Computed values

Formula; System; Theory; Remark; Migration energy barrier to a distance of 10 Å, referenced to the lowest site [eV]
amorphous SiO₂ with one OH group to six Si, containing one interstitial Sn atom; in charge state 0, mean value across supercells; HSE06 on r²SCAN geometries; "not checked against measurements; the glass is a bond-switching model; a lower path may be missing"; 2.61
extra tungsten atom in CH₂-bridged organosilicate glass (SiCOH) with a CH₂ bridge fraction of 0.25; in charge state 0, mean value across supercells; r²SCAN; "not checked against measurements; the glass is a bond-switching model; an electronic state is unsure; a saddle is unconfirmed; a lower path may be missing"; 3.79
interstitially incorporated Ir in amorphous HfAl₂O₅; in charge state 0, mean value across supercells; DD-PBE0 on r²SCAN geometries; "not checked against measurements; a learned potential made the glass; a lower path may be missing; the glass settles at the lowest site, which raises the barrier"; 2.64
interstitially incorporated K in amorphous Ta₃N₅; in charge state +1, mean value across supercells; r²SCAN; "not checked against measurements; a learned potential made the glass; a lower path may be missing; the glass settles at the lowest site, which raises the barrier"; 5.79
an extra Cr atom in amorphous Si3N4; charge 0, mean over cells; DD-PBE0 on r²SCAN geometries; "not checked against measurements; a learned potential made the glass; the guest binds to a flaw of the glass in some cells; the glass settles at the lowest site, which raises the barrier; a lower path may be missing"; 3.94
interstitially incorporated La in amorphous Ta₃N₅; in charge state +3, mean value across supercells; PBEsol on r²SCAN geometries; "not checked against measurements; a learned potential made the glass; a lower path may be missing"; 5.85
interstitially incorporated Ir in amorphous Ta₂O₅; in charge state 0, mean value across supercells; HSE06 on r²SCAN geometries; "not checked against measurements; a learned potential made the glass"; 1.46
interstitially incorporated Ti in amorphous HfAl₂O₅; in charge state 0, mean value across supercells; r²SCAN; "not checked against measurements; a learned potential made the glass; an electronic state is unsure; a lower path may be missing; charge or spin leaves the guest in some cells"; 3.19
an extra Ag atom in amorphous AlN; charge +1, mean over cells; DD-PBE0 on r²SCAN geometries; "not checked against measurements; a learned potential made the glass; a lower path may be missing"; 2.83
interstitially incorporated Ba in amorphous Si₂N₂O; in charge state 0, mean value across supercells; HSE06 on r²SCAN geometries; "not checked against measurements; a learned potential made the glass; the guest binds to a flaw of the glass in some cells; a lower path may be missing"; 5.60
interstitially incorporated Al in amorphous MgAl₂O₄; in charge state 0, mean value across supercells; DD-PBE0 on r²SCAN geometries; "not checked against measurements; a learned potential made the glass; a lower path may be missing"; 1.97